Q: What does r²SCAN+D4 give for GaSb2O4Br (space group P4/mmm)?
A: The energy at which optical absorption first reaches 10 per micrometre is 3.281 eV, the R at 589 nm is 20.80 %, the index of refraction n for 589 nm light is 2.676, the extinction coefficient k at 589 nm is 0.020, the index of refraction n for 193 nm light is 1.740 and the extinction coefficient k at 193 nm is 2.196.

Q: What does TASK give for AuF2Na (space group P63/mmc) (in the NaAgF2 lattice)?
A: The energy at which optical absorption first reaches 10 per micrometre is 3.147 eV, the R at 589 nm is 9.655 %, the index of refraction n for 589 nm light is 1.900, the extinction coefficient k at 589 nm is 0.050, the index of refraction n for 193 nm light is 1.563 and the extinction coefficient k at 193 nm is 0.396.

Task: estimate the DFT-HSE06 result for CaMg2NSb (space group P4/mmm).
Answer: energy at which optical absorption first reaches 10 per micrometre 1.998 eV, R at 589 nm 31.34 %, index of refraction n for 589 nm light 3.453, extinction coefficient k at 589 nm 0.537, index of refraction n for 193 nm light 1.230 and extinction coefficient k at 193 nm 1.967

Q: What does DFT-HSE06 give for MgS2SeSn2 (space group I4/mmm) (in the MgPb2S2Se lattice)?
A: The energy at which optical absorption first reaches 10 per micrometre is 1.673 eV, the R at 589 nm is 31.92 %, the index of refraction n for 589 nm light is 3.538, the extinction coefficient k at 589 nm is 0.438, the index of refraction n for 193 nm light is 1.575 and the extinction coefficient k at 193 nm is 1.628.

Task: estimate the DFT-r2SCAN result for rubidium iodate (RbIO3) (space group Pmn21) (in the CsIO3 lattice).
Answer: energy at which optical absorption first reaches 10 per micrometre 4.075 eV, R at 589 nm 9.700 %, index of refraction n for 589 nm light 1.905, extinction coefficient k at 589 nm 0.000, index of refraction n for 193 nm light 1.736 and extinction coefficient k at 193 nm 0.769

Task: estimate the DFT-HSE06 result for copper aluminum oxide (CuAlO2) (space group R-3m).
Answer: energy at which optical absorption first reaches 10 per micrometre 4.367 eV, R at 589 nm 11.28 %, index of refraction n for 589 nm light 2.011, extinction coefficient k at 589 nm 0.000, index of refraction n for 193 nm light 1.927 and extinction coefficient k at 193 nm 0.655

Task: estimate the DFT-HSE06 result for BiCaIO2 (space group I4mm).
Answer: energy at which optical absorption first reaches 10 per micrometre 3.550 eV, R at 589 nm 14.88 %, index of refraction n for 589 nm light 2.256, extinction coefficient k at 589 nm 0.000, index of refraction n for 193 nm light 2.499 and extinction coefficient k at 193 nm 1.231

Q: What does DFT-HSE06 give for ClNa2ORb (space group P4/mbm)?
A: The energy at which optical absorption first reaches 10 per micrometre is 4.845 eV, the R at 589 nm is 5.962 %, the index of refraction n for 589 nm light is 1.646, the extinction coefficient k at 589 nm is 0.000, the index of refraction n for 193 nm light is 1.722 and the extinction coefficient k at 193 nm is 0.332.

Q: What does DFT-r2SCAN give for Al2CuNaO4 (space group R-3m) (2/2 SL)?
A: The energy at which optical absorption first reaches 10 per micrometre is 3.354 eV, the R at 589 nm is 10.90 %, the index of refraction n for 589 nm light is 1.985, the extinction coefficient k at 589 nm is 0.032, the index of refraction n for 193 nm light is 1.863 and the extinction coefficient k at 193 nm is 0.372.

Task: estimate the DFT-PBEsol result for α-AgGaO2 (space group R-3m).
Answer: energy at which optical absorption first reaches 10 per micrometre 2.859 eV, R at 589 nm 22.58 %, index of refraction n for 589 nm light 2.811, extinction coefficient k at 589 nm 0.015, index of refraction n for 193 nm light 1.297 and extinction coefficient k at 193 nm 0.690

Task: estimate the mBJ result for LiSrP (space group P63/mmc).
Answer: energy at which optical absorption first reaches 10 per micrometre 2.765 eV, R at 589 nm 25.46 %, index of refraction n for 589 nm light 3.037, extinction coefficient k at 589 nm 0.035, index of refraction n for 193 nm light 1.566 and extinction coefficient k at 193 nm 2.032

Q: What does DFT-HSE06 give for rubidium hexafluorotitanate (Rb2TiF6) (space group Fm-3m)?
A: The energy at which optical absorption first reaches 10 per micrometre is 7.560 eV, the R at 589 nm is 3.391 %, the index of refraction n for 589 nm light is 1.451, the extinction coefficient k at 589 nm is 0.000 and the index of refraction n for 193 nm light is 1.621.

Task: estimate the MN15 result for AsCaMg2N (space group P4/mmm).
Answer: energy at which optical absorption first reaches 10 per micrometre 2.980 eV, R at 589 nm 23.68 %, index of refraction n for 589 nm light 2.896, extinction coefficient k at 589 nm 0.000, index of refraction n for 193 nm light 2.843 and extinction coefficient k at 193 nm 2.373

Q: What does PBE0-1/3 give for YAgF4 (space group P4/mmm)?
A: The energy at which optical absorption first reaches 10 per micrometre is 9.428 eV, the R at 589 nm is 3.839 %, the index of refraction n for 589 nm light is 1.487, the extinction coefficient k at 589 nm is 0.000, the index of refraction n for 193 nm light is 1.575 and the extinction coefficient k at 193 nm is 0.000.

Q: What does RS-DDH give for potassium aurate (KAuO2) (space group C2/m)?
A: The energy at which optical absorption first reaches 10 per micrometre is 5.244 eV, the R at 589 nm is 10.51 %, the index of refraction n for 589 nm light is 1.960, the extinction coefficient k at 589 nm is 0.000, the index of refraction n for 193 nm light is 2.929 and the extinction coefficient k at 193 nm is 1.391.

Task: estimate the r²SCAN0 result for ordered K0.5Na0.5CsSe (space group P4mm).
Answer: energy at which optical absorption first reaches 10 per micrometre 4.065 eV, R at 589 nm 10.49 %, index of refraction n for 589 nm light 1.958, extinction coefficient k at 589 nm 0.000, index of refraction n for 193 nm light 1.777 and extinction coefficient k at 193 nm 1.115